Q: What does r2SCAN+rVV10 give for tetragonal UTaC2 in I4_1/amd?
A: The mass per unit volume is 14.23 g/cm³, the formation energy ΔEcp relative to the most competing phases is 129 meV per atom, the cohesive energy per atom is 7.93 eV/atom and the density of states at the Fermi energy is 0.81 per eV per atom.

Q: What does r²SCAN give for tetragonal Ti4NbN4 in I4/m?
A: The mass per unit volume is 5.89 g/cm³, the formation energy ΔEcp relative to the most competing phases is 31 meV per atom, the cohesive energy per atom is 6.63 eV/atom and the density of states at the Fermi energy is 0.43 per eV per atom.

Task: estimate the r2SCAN+rVV10 result for AlPO4 in Cmcm.
Answer: mass per unit volume 3.53 g/cm³, formation energy ΔEcp relative to the most competing phases 27 meV per atom and cohesive energy per atom 5.98 eV/atom
When AlPO4 (berlinite, P3121) is measured, the density is 2.56 g/cm³.

Task: estimate the r²SCAN result for Sc8C3N in R-3m.
Answer: mass per unit volume 3.30 g/cm³, formation energy ΔEcp relative to the most competing phases -1 meV per atom, cohesive energy per atom 5.79 eV/atom and density of states at the Fermi energy 0.41 per eV per atom

Task: estimate the r²SCAN result for orthorhombic Mg5Pd6Bi in Cmmm.
Answer: mass per unit volume 8.08 g/cm³, cohesive energy per atom 3.57 eV/atom and density of states at the Fermi energy 0.35 per eV per atom

Task: estimate the r2SCAN+rVV10 result for orthorhombic Pr5Ge2Te2 in Cmce.
Answer: mass per unit volume 6.96 g/cm³, formation energy ΔEcp relative to the most competing phases 38 meV per atom and density of states at the Fermi energy 0.71 per eV per atom

Task: estimate the r²SCAN result for ThCoC2 in Amm2.
Answer: mass per unit volume 9.96 g/cm³, formation energy ΔEcp relative to the most competing phases -35 meV per atom, cohesive energy per atom 6.79 eV/atom and density of states at the Fermi energy 0.48 per eV per atom

Task: estimate the r2SCAN+rVV10 result for tetragonal Zn2SeS in P-4m2.
Answer: mass per unit volume 4.81 g/cm³, formation energy ΔEcp relative to the most competing phases 10 meV per atom and cohesive energy per atom 3.16 eV/atom

Q: What does r²SCAN give for rhombohedral ZnGaAsS in R3m?
A: The mass per unit volume is 4.72 g/cm³, the formation energy ΔEcp relative to the most competing phases is 40 meV per atom and the cohesive energy per atom is 3.21 eV/atom.

Task: estimate the r2SCAN+U result for orthorhombic Tm2MnGe4O12 in Cmme.
Answer: mass per unit volume 6.07 g/cm³ and formation energy ΔEcp relative to the most competing phases 11 meV per atom

Task: estimate the r²SCAN result for monoclinic LiBa4Mo2N7 in P2/c.
Answer: mass per unit volume 5.46 g/cm³, formation energy ΔEcp relative to the most competing phases -37 meV per atom and cohesive energy per atom 4.93 eV/atom

Q: What does r2SCAN+rVV10 give for tetragonal La4CoBi2 in I4/mmm?
A: The mass per unit volume is 7.73 g/cm³, the formation energy ΔEcp relative to the most competing phases is 17 meV per atom, the cohesive energy per atom is 4.62 eV/atom and the density of states at the Fermi energy is 0.74 per eV per atom.